DFT results

HSE06 on r2SCAN geometries gives an In atom (bonded to 5 O; 3.75 Å from the defect) at an O vacancy (charge 0; the missing O was bonded to 3 In; nearest metals In at 1.6 Å, In at 1.7 Å, In at 2.0 Å and In at 3.8 Å) in non-crystalline In-Zn oxide of metal composition In:Zn = 5:1 (remark: such values missed their lab check, which had only other elements; a learned potential made the glass; the sign means little, as η is near 1) a quadrupole coupling C_Q of ¹¹⁵In of 95 MHz. r2SCAN with semicore states predicts that an In atom (bonded to 5 O at 2.08 to 2.24 Å) in non-crystalline In-Zn oxide of metal composition In:Zn = 2:1 (melt-quench model no. 4, without defects) (remark: such values missed their lab check, which had only other elements; a learned potential made the glass) has a quadrupole coupling C_Q of ¹¹⁵In of 343 MHz. HSE06 on r2SCAN geometries predicts that an In atom (bonded to 5 O; to 6 O without the defect; 2.99 Å from the defect) at interstitial H (charge -1; as a hydroxyl; nearest metals Zn at 2.3 Å, In at 2.5 Å, Zn at 2.5 Å, In at 2.7 Å and In at 3.0 Å) in In-Ga-Zn oxide (amorphous, 3:1:1 metal atomic ratio) (remark: such values missed their lab check, which had only other elements; a learned potential made the glass; metals trap two of the electrons, and in HSE06 such forms are almost never as stable as charge +1) has a quadrupole coupling C_Q of ¹¹⁵In of 197 MHz. LAK on r2SCAN geometries gives an In atom (bonded to 6 O; 3.84 Å from the defect) at an O vacancy holding two H (charge 0; as two H on metals; the missing O was bonded to 1 In, 1 Ga and 1 Zn; nearest metals Ga at 1.8 Å, Zn at 1.9 Å, In at 2.2 Å, Ga at 3.2 Å and Ga at 3.5 Å) in In-Ga-Zn oxide (amorphous, 3:2:1 metal atomic ratio) (remark: such values missed their lab check, which had only other elements; a learned potential made the glass) a quadrupole coupling C_Q of ¹¹⁵In of -196 MHz. r²SCAN gives an In atom (bonded to 6 O; 3.81 Å from the defect) at interstitial H (charge -1; as H on metal; nearest metals In at 1.8 Å, Ga at 2.3 Å, In at 2.9 Å, In at 2.9 Å and In at 3.7 Å) in amorphous In-Ga-Zn oxide (In:Ga:Zn = 10:1:1) (remark: such values missed their lab check, which had only other elements; a learned potential made the glass; usually not the lowest form at this charge) a quadrupole coupling C_Q of ¹¹⁵In of 108 MHz and a field-gradient asymmetry η of 0.80. r2SCAN with semicore states gives an In atom (bonded to 5 O at 2.06 to 2.47 Å) in In-Ga-Zn oxide (amorphous, 4:1:1 metal atomic ratio) (melt-quench model no. 6, without defects) (remark: such values missed their lab check, which had only other elements; a learned potential made the glass) a quadrupole coupling C_Q of ¹¹⁵In of -215 MHz. r2SCAN with semicore states gives an In atom (bonded to 6 O at 2.06 to 2.34 Å) (the lower in coupling of 2 such) in In2O3 in the amorphous phase (melt-quench model no. 6, without defects) (remark: such values missed their lab check, which had only other elements; a learned potential made the glass; the sign means little, as η is near 1) a quadrupole coupling C_Q of ¹¹⁵In of -135 MHz. LAK on r2SCAN geometries gives an In atom (with a share of the trapped electrons; neighbours O at 2.12, 2.19, 2.20 and 2.27 Å; nearest metal In at 2.77 Å; 3.79 Å from the defect) at interstitial H (charge -1; as a hydroxyl; nearest metals In at 2.4 Å, In at 2.5 Å, In at 2.5 Å, In at 2.6 Å and Ga at 3.0 Å) in amorphous In-Ga oxide (In:Ga = 2:1) (remark: such values missed their lab check, which had only other elements; a learned potential made the glass; metals trap two of the electrons, and in HSE06 such forms are almost never as stable as charge +1; includes a lasting rearrangement of the glass) a quadrupole coupling C_Q of ¹¹⁵In of -215 MHz and a field-gradient asymmetry η of 0.12.